{"compound": "TeO2", "space_group": "P-42_1m", "method": "r2SCAN+rVV10", "D_calc [g/cc]": 5.23, "E_coh [eV per atom]": 3.83, "measured": "TeO2 (P41212): cohesive energy 3.57 eV per atom (heats of formation); TeO2 (paratellurite, P41212): density 6 g/cm³ (293 K)"}
{"compound": "Ir4SbTe7", "space_group": "R3", "method": "vdW-DF-cx", "net spin moment [μB/atom]": 0.00}
{"compound": "Bi3Tl2K3", "space_group": "Cmcm", "method": "r2SCAN+rVV10", "net spin moment [μB/atom]": 0.00}
{"compound": "VFe2S3", "space_group": "C2/c", "method": "r2SCAN meta-GGA", "D_calc [g/cc]": 4.73, "energy above the convex hull of competing phases [meV per atom]": 89, "E_coh [eV per atom]": 4.53, "D(EF) [per eV per atom]": 0.32}
{"compound": "Rh3YSi2", "space_group": "P6/mmm", "method": "r2SCAN meta-GGA", "average volume per atom [A^3/atom]": 15.9}
{"compound": "GdCo2B2", "space_group": "I4/mmm", "method": "DFT (PBE)", "shear modulus μ [GPa]": 101, "Young's modulus [GPa]": 244}
{"compound": "BiPt2Ba5", "space_group": "I4/mcm", "method": "r2SCAN meta-GGA", "net spin moment [μB/atom]": 0.00}
{"compound": "AlAuPd2", "space_group": "P4/mmm", "method": "r2SCAN meta-GGA", "D_calc [g/cc]": 11.99, "energy above the convex hull of competing phases [meV per atom]": -6, "E_coh [eV per atom]": 4.44, "D(EF) [per eV per atom]": 0.30}
{"compound": "Mn3W2B5", "space_group": "Cmcm", "method": "r2SCAN meta-GGA", "D_calc [g/cc]": 10.35, "energy above the convex hull of competing phases [meV per atom]": 30, "E_coh [eV per atom]": 6.07, "D(EF) [per eV per atom]": 0.35}
{"compound": "FeLi3SiO5", "space_group": "C2", "method": "PBE+U", "calculated Eg^dir [eV]": 2.35}
{"compound": "Lu4Hf3O12", "space_group": "P-1", "method": "HSE06 hybrid DFT", "calculated Eg^dir [eV]": 6.18, "D_calc [g/cc]": 9.82, "energy above the convex hull of competing phases [meV per atom]": -23}
{"compound": "BeBrCl", "space_group": "Cmc2_1", "method": "HSE06+D3", "E_form [eV per atom]": -1.34}
{"compound": "LuPaO4", "space_group": "Pmmn", "method": "r2SCAN meta-GGA", "average volume per atom [A^3/atom]": 12.7}
{"compound": "CdTlCl3", "space_group": "P4/mmm", "method": "r2SCAN+rVV10", "D_calc [g/cc]": 5.44, "E_coh [eV per atom]": 2.85, "measured": "CdTlCl3 (phase not stated): density 5.31 g/cm³"}
{"compound": "Co3Ni2Be4B", "space_group": "P4/mmm", "method": "r2SCAN meta-GGA", "shear modulus μ [GPa]": 140.1}
{"compound": "Ti2BiNaO6", "space_group": "I4mm", "method": "r2SCAN+rVV10", "average volume per atom [A^3/atom]": 12.2}